We ran LDA on D in an Ir-based matrix with 220 ppm Rh solute (T = 440 °C) and found that its diffusion barrier is 0.476 eV, its binding energy to the trap is 0.140 eV, its log10 of the apparent Sieverts' law constant in mol/(m³ Pa^0.5) is -5.22 and its log10 of the permeation coefficient in mol/(m·s·√Pa) is -15.43.